First-principles data

Q: What does SevenNet-0 (machine-learned potential) give for TaTiVN3 (space group P-6)?
A: The bulk modulus is 263 GPa.